DFT results

Crystal, System, Theory, Remark, BE(Hf 4f7/2) relative to E_vac of the surface prior to adsorption (single-line experimental calibration) [eV]
hydroxylated (-111) face of monoclinic-phase HfO2 bearing 2.3 terminal and 2.3 bridging OH groups per square nanometer, "surface Hf atom (bonded to 6 O and H; 1.7 Å below the adsorbate-free surface's top heavy atom) beside reacted Ta(NMe2)5 (turned into C10H31N5Ta (with H from the slab, on Hf and O)), coverage 0.76 per nm²", PBEsol ΔSCF on r2SCAN+rVV10 geometries, "its lab check passed, but had no case like this; its calibration, in a metal, may not carry over; other products may be lower; less sure, as electrons probably drifted into a level that the hole pulls down; less sure for a transition metal in a compound", 21.10